According to PBE, SnSi<sub>5</sub>C<sub>6</sub> in P3m1, #156 has a hole effective mass (harmonic mean over directions) of 0.616 mₑ, an arithmetic mean of the Voigt and Reuss shear moduli of 155.4 GPa, a Young's modulus E in the Hill approximation of 367.0 GPa, a stiffness matrix element C11 of 417.8 GPa and a stiffness matrix element C12 of 94.99 GPa.

As measured, ZnS (phase not stated) has a hole mass of 0.59 m_e. At the PBE level, 15R-ZnS in R3m shows a hole effective mass (harmonic mean over directions) of 0.396 mₑ.

At the PBE level, GaScInN<sub>3</sub> in Imm2, #44 shows a hole effective mass (harmonic mean over directions) of 0.467 mₑ.

At the PBE level, Ge5SiN8 in R-3m (+0.75% biaxial strain in the (11-20) plane) shows a hole effective mass (harmonic mean over directions) of 0.788 mₑ, a ΔE vs. the undeformed cell of 1.632 meV/atom and an average in-plane stress (σ<sub>xx</sub> + σ<sub>yy</sub>)/2 (tensile > 0) of 4.073 GPa.

At the PBE level, ScInGa<sub>2</sub>O<sub>6</sub> in R3, #146 (remark: doubtful) shows a hole effective mass (harmonic mean over directions) of 1.982 mₑ.

At the TPSS level, Ag<sub>3</sub>AsS<sub>3</sub> in R3c, #161 shows a hole effective mass (harmonic mean over directions) of 0.557 mₑ.

At the PBEsol level, Al<sub>3</sub>PAs<sub>2</sub> in Cmc2<sub>1</sub>, #36 (+3% [010] uniaxial strain, lateral dimensions fixed) shows a hole effective mass (harmonic mean over directions) of 0.325 mₑ, a ΔE vs. the undeformed cell of 8.145 meV/atom and a uniaxial stress (+ tensile, − compressive) of 3.891 GPa.

At the optB88-vdW level, Sn4SiSe10 in P-3m1 (remark: doubtful: the gap is so narrow that the bands may be inverted) shows a hole effective mass (harmonic mean over directions) of 0.736 mₑ.